Calculated properties

Formula  Space group  System  Theory  Remark  Result
monoclinic Hf2SSe4Ta2Te3  Cm  -  LDA  -  theoretical band gap 0.00 eV
tetragonal yttrium cobalt ruthenium germanide (YCoRuGe2)  I-4m2  -  r²SCAN  doubtful: it includes the strain energy of another functional's geometry  energy of formation -0.64 eV per atom
cubic intermetallic TaRuCoZn  F-43m  neutral ruthenium monovacancy (V_Ru), vs. pure elements, 32 atoms/cell  OFR2  doubtful: it includes the strain energy of another functional's geometry  defect formation energy 1.80 eV
orthorhombic calcium titanium oxide (CaTi2O4)  Cmcm  -  HSE06  -  density of states within about 0.4 eV of the Fermi level 0.252 states/eV per atom
tetragonal BrCl2CsPb  P4/mbm  -  SCAN+rVV10  -  hole mass (harmonic mean over directions) 0.269 m_e
monoclinic HgSeTe4Zn4  Cm  (010) face, t_film = 6.4 Å  r²SCAN  -  theoretical band gap 1.95 eV
TiTaCo2Al4  P4mm  neutral Ti vacancy, 32-atom cell  r²SCAN  -  density of states within about 0.4 eV of the Fermi level 0.660 states/eV per atom
trigonal yttrium indium selenide (YInSe3)  P3m1  -  optB86b-vdW  -  theoretical widest gap near the Fermi level 0.594 eV; theoretical gap between filled and empty levels 0.594 eV
intermetallic Ca3Mg2Al7  -  film with its surfaces parallel to the (100) planes, ca. 14 Å thick, in the ordered crystal's own setting, outermost Al sites occupied by Ga  HSE06  doubtful: a label or description may not fit the structure that was computed  work function 3.36 eV
monoclinic intermetallic ScHfAu4  C2/m  (010) face, t_film = 3.5 Å  PBEsol  -  theoretical band gap 0.00 eV
CuInTe2  I-42d  Mn substituting for Cu, 1 in 10  r²SCAN  -  lattice constant a 6.269 Å; lattice constant c 12.57 Å; mean distance from the doped site to its 4 nearest neighbours 2.730 Å; change in volume per atom 1.877 %
TiRuIr2O8  Imm2  -  r2SCAN+D3(BJ)  -  volume 10.5 Å³ per atom
tetragonal palladium titanium germanide (PdTi2Ge2)  P4/mbm  (100) face, t_film = 12.8 Å  optB88-vdW  doubtful: it includes the strain energy of another functional's geometry  surface energy 1.80 J/m²
Nb12Mo3W  I4/mmm  -  SevenNet-l3i5 (machine-learned potential)  -  transverse speed of sound in a polycrystal 1.628 km/s; elastic Debye temperature 211.4 K
tetragonal palladium mercury arsenide (Pd5HgAs)  P4/mmm  copper at the palladium position (Cu_Pd) (12-fold site), substitution level 1/20  PBEsol  -  density of states within about 0.4 eV of the Fermi level 0.370 states/eV per atom
tetragonal copper manganese selenide (Cu4MnSe4)  I-42m  neutral manganese monovacancy (V_Mn), periodic cell with 36 atoms  r2SCAN+rVV10  -  density of states within about 0.4 eV of the Fermi level 0.565 states/eV per atom; spin polarisation near the Fermi level 25.57 %; net spin moment of the cell 9.893 μB; largest spin moment on one atom 3.927 μB